Calculated properties

crystal  space group  case  functional  remark  result
polar orthorhombic (Pca21) ZrO2 with Tb on 18.8% of the cation sites and compensating vacancies on 4.69% of the O sites  -  stress-free, one quasi-random Zr26Tb6O61 cell  GGA-PBEsol  not checked against measurements; the polar phase is strongly distorted; a more distorted form of the stress-free polar phase is lower  Hill bulk modulus 190 GPa; Hill shear modulus 77 GPa
N₂H₄* → NH₂NH* + H*, Rh(111), 2.5 Me-amd nm⁻² precoverage  -  1.57 nm² cell, Me-amd: N,N'-dimethylacetamidinate  rev-vdW-DF2  this method missed its lab check on clean surfaces' barriers; the clean surface's cell may differ in width  energy of the transition state less that on the clean surface, both relative to the gas 0.22 eV
amorphous Ga-Zn oxide (Ga:Zn = 1:2)  -  O atom (bonded to 2 Ga and 1 Zn; 3.29 Å from the defect) at an O vacancy (charge +2; the missing O was bonded to 1 Ga and 2 Zn; nearest metals Zn at 1.8 Å, Ga at 1.9 Å, Zn at 2.2 Å, Ga at 3.1 Å and Zn at 3.4 Å)  r2SCAN meta-GGA  not checked against measurements; a learned potential made the glass; includes a lasting rearrangement of the glass; without the cell's charged background, about 0.2 eV higher per unit of positive charge; with the core hole its sign may differ  initial-state O 1s binding-energy shift (relative to its element's mean in the defect-free film) 0.17 eV; initial-state O 1s binding-energy shift (relative to the same atom without the defect) -0.13 eV
wurtzite AlN with Sr on 12.5% of the cation sites and Hf on 12.5% of the cation sites  -  stress-free, one quasi-random Al36Sr6Hf6N48 cell  GGA-PBEsol  -  static permittivity perpendicular to c (at fixed strain) 10.55; static permittivity along c (at fixed strain) 12.39
cubic Sc2O3  Ia-3  N on O's site next to Zr on Sc's site, in its lowest form at each charge  r2SCAN meta-GGA  the supercell may bias an open shell's anisotropy; not checked against measurements  lowest principal value of the elastic dipole (positive if it expands the crystal) (charge +1, Fermi level at the valence band top) 3.6 eV; middle principal value of the elastic dipole (positive if it expands the crystal) (charge +1, Fermi level at the valence band top) 4.7 eV; highest principal value of the elastic dipole (positive if it expands the crystal) (charge +1, Fermi level at the valence band top) 6.3 eV
the reaction Si(CH3)3(OC(CH3)(CHC(CH3)(O)))* → acac* + Si(CH3)3* on Ni(111)  -  acac: acetylacetonate  rev-vdW-DF2  this method missed its lab check  activation barrier from the adsorbed reactant 1.12 eV; energy of the transition state relative to the gas-phase reactant -0.81 eV
protolytic elimination of CH₄ from Pt(CH₃)(NH₂)(CO)₂ + NH₃ to form Pt(NH₂)₂(CO)₂ in the gas phase  -  -  PW6B95-D3(BJ)//ωB97X-D3(BJ)  the same calculation in ωB97M-V missed its lab check on activation energies  activation enthalpy at 298 K (from separated reactants, singlet path) 208.3 kJ/mol
Ga2In≡As• dangling-bond center near the Al₂O₃/In₀.₅Ga₀.₅As(110) interface  -  1.1 Å into the In0.5Ga0.5As from interface 2, the lower (110) face of In0.5Ga0.5As against Al2O3, total charge -1, reaction: As-H + H in a bond of the channel → bare As + H2  HISS + transition-state theory with a kT/h prefactor  one path at one site in one model; the bonds that change differ from those named; the products have a lower arrangement; not checked against measurements  log10 of the zero-point-corrected reverse rate per second (at 125 °C) -7.5; log10 of the zero-point-corrected reverse rate per second (at 400 °C) 1.1
a Si vacancy with added 2 H near the interface of SiO2 on Si0.75Ge0.25(001) strained to Si  -  3.5 Å into the Si0.75Ge0.25 from interface 1  r2SCAN meta-GGA  one site in one model; this method missed its lab check  Si-H bond length (charge state 0) 1.481 Å; harmonic Si-H stretch wavenumber (charge state 0) 2214 cm-1; anharmonic Si-H stretch wavenumber (charge state 0) 2132 cm-1; harmonic Si-D stretch wavenumber (charge state 0) 1593 cm-1; anharmonic Si-D stretch wavenumber (charge state 0) 1550 cm-1
InGaZnO₄ (amorphous, low density, 5.24 g/cm³)  -  In atom (neighbours O at 2.02, 2.09, 2.12, 2.19 and 2.21 Å; nearest metal In at 3.17 Å; 4.44 Å from the defect) at an O vacancy holding one H (charge 0; as H on metal; the missing O was bonded to 1 In and 2 Zn; nearest metals Zn at 1.6 Å, Zn at 2.0 Å, In at 2.1 Å, Zn at 3.8 Å and In at 4.0 Å)  r2SCAN meta-GGA  a learned potential made the glass; it may ionize in a larger cell; this form is never the stable one in HSE06  net s spin on the atom (in its PAW sphere) 0.005 electrons; net p spin on the atom (in its PAW sphere) 0.000 electrons; net d spin on the atom (in its PAW sphere) 0.001 electrons
Ti-O bond breaking by H₂O₂(aq), without O-O scission, in TiO₂ modeled as a Ti(OH)F₂-OTi(OH)₃ cluster  -  3 further explicit waters, etchant at 1 mol/L, a path on which the metal first binds the new group  LC-ωPBE-D3(BJ)/SMD//B3LYP-D4  this method missed its lab check; includes the metal's uptake of water; the metal may hold too few waters; forms with a further bridge, which can be much lower, were left out  Gibbs energy of the third intermediate relative to the separated reactants (with the bond whole and a new group other than water on the metal, 25 °C) -45.8 kJ/mol; Gibbs energy of the fourth transition state relative to the separated reactants (Ti-O breaks, 25 °C) -8.6 kJ/mol; Gibbs energy of the product complex relative to the separated reactants (25 °C) -29.7 kJ/mol
F-terminated Si₀.₅Ge₀.₅(100)-(2×1) with one F per dimer atom  -  etch step (*Ge)(*Si)(*SiF)GeF + H(g) → (*Ge)(*SiF)GeHF + *Si• (H• breaking the Ge-Si back bond, from the Ge side), at a site with one Ge that starts bonded to F at 1.75, Si at 2.40, Si at 2.47 and Ge at 2.44 Å, whose 2.40 Å bond breaks, 1.22 nm² cell  r2SCAN+rVV10  this method missed its lab check on barriers; for an etchant aimed at that atom, though a free one may go elsewhere; no saddle was found; one random arrangement of the alloy; semilocal DFT tends to lower or remove radicals' barriers  activation barrier (from the start of the path) 0.00 eV
polar orthorhombic (Pca21) Hf₀.₇₅Zr₀.₂₅O₂ with Mg on 3.12% of the cation sites and compensating vacancies on 1.56% of the O sites  -  stress-free, one quasi-random Hf23Zr8MgO63 cell, single domain, axis 1 the long one and 3 along the polarization as counted from fluorite  HSE06 hybrid DFT  not checked against measurements  piezoelectric constant e33 -1.19 C/m²; piezoelectric constant e31 -1.75 C/m²; piezoelectric constant e32 -1.46 C/m²; piezoelectric constant e15 -0.30 C/m²; piezoelectric constant e24 0.54 C/m²
Nb/Ta(110), single adatom at a close-packed step  -  -  r2SCAN+rVV10  this method missed its lab check on barriers; the program warned about an electronic state; the slab's magnetism may be an artefact  hopping barrier along the step's foot 0.457 eV
elementary step SiH₂I₂* → SiH₂I* + I* on TaSi₂(10-12) (Si termination) with CH₃ pre-adsorbed at 7.9 per nm²  -  1.53 nm² cell  RPBE//rev-vdW-DF2  the layer has a lower arrangement that the search missed; the surface itself rearranges; a lower path, on which other bonds change too, may exist; the barrier may be too low, as DFT didn't follow the whole path  energy of the transition state relative to the gas-phase reactant 2.94 eV
zirconium silicide (ZrSi₂)  Cmcm  P bound to the Si vacancy, the lowest of the inequivalent Si sites, P next to 2 Si and 6 Zr, including the vacancy's formation, P taken from P2 gas, removed Si referred to the pure element  r2SCAN meta-GGA  not checked against measurements  solution energy (without zero-point energy) -1.05 eV; solution energy (with zero-point energy) -1.02 eV
tetragonal PbTiO3  P4mm  Ba on Pb's site  DD-RSH-CAM  -  only stable charge 0.00 e
reaction TaI₅* → TaI₄* + I* on Al-terminated Al₃Ta(110) precovered with 5.7 I per nm²  -  1.4 nm² cell  harmonic transition-state theory on RPBE//rev-vdW-DF2  the layer rearranges into a higher form than its reference, and a lower one may exist; any barrier to entering the layer is left out; no saddle was found on the path; may be too fast, as any rise to the separated fragments isn't counted  log10 of the reaction probability per collision from the gas (300 °C, if the layer doesn't block it) -14.6
amorphous oxide of Ga and Zn in the atomic ratio 5:1  -  Ga atom (with a share of the trapped electrons; neighbours O at 1.91, 1.92 and 1.98 Å; nearest metal Ga at 2.60 Å; 1.38 Å from the defect) at an O vacancy (charge 0; the missing O was bonded to 3 Ga; nearest metals Ga at 1.4 Å, Ga at 1.6 Å, Ga at 2.0 Å, Ga at 2.8 Å and Zn at 3.1 Å)  HSE06 on r2SCAN geometries  such values missed their lab check; a learned potential made the glass  quadrupole coupling C_Q of ⁷¹Ga -17.3 MHz; field-gradient asymmetry η 0.60
aqueous cleavage of the Sn-O bond of Sn(CH3)2(OH)-OSn(OH)2CH3 (a cluster model of a tin-oxo resist) by H2O2 (keeping its O-O bond)  -  3 further explicit waters, etchant at 1 mol/L, a path on which the metal first binds the new group  B3LYP-D4/C-PCM  this method missed its lab check; rough, as its top isn't a saddle; the metal has fewer neighbors than in many solids, so may react far more easily than its film; the metal may hold too few waters; ωB97M-V's barriers on metals are below measured ones; forms with a further bridge, which can be much lower, were left out  Gibbs energy rise at 25 °C (between the two points that set ωB97M-V's barrier) 22.2 kJ/mol
4H-SiC  -  Ti–O complex (Ti_Si–Oᵢ), 4H polytype, charge -2, on the Si site with 4 C at 1.88 to 1.89 Å, atom: C with 3 Si at 1.82 to 1.90 Å and 1 Ti at 2.06 Å, 2.1 Å from the defect  PBEsol ΔSCF on r2SCAN geometries  such values missed their lab check  core-level C 1s binding-energy shift (relative to the same site in the perfect crystal) -1.61 eV; core-level C 1s binding-energy shift (relative to the mean over C's sites in the perfect crystal) -1.63 eV
amorphous oxide with a metal composition of In:Ga:Zn = 5:1:3  -  O atom (bonded to 3 In and 1 Zn at 2.14 to 2.19 Å), defect-free, quenched sample 6  HSE06 on r2SCAN geometries  such values missed their lab check; a learned potential made the glass  quadrupole coupling C_Q of ¹⁷O -2.81 MHz
reaction MoO2(acac)2* → MoO2(CH3C(O)CHC(CH2)O)(acac)* + H* on Mo(111)  -  acac: acetylacetonate  rev-vdW-DF2  -  C-H distance in the transition state (breaking bond) 1.55 Å; magnitude of the transition state's imaginary frequency (rigid slab) 986 cm-1; net Bader charge on the adsorbate in the transition state -3.04 e; zero-point correction to the forward barrier -0.12 eV
wurtzite GaN  P63mc  interstitial Ir, charge 0, spin 1/2, about Cs symmetry, nucleus: Ga with 4 N at 1.88 to 1.96 Å, 3.63 Å from the atom with the most spin, mean of 2 alike  DD-PBE0 on HSE06 geometries  the isotropic part lacks core polarization  isotropic ⁶⁹Ga hyperfine coupling a 3.61 MHz; axial ⁶⁹Ga hyperfine coupling b (A∥ = a + 2b) 3.27 MHz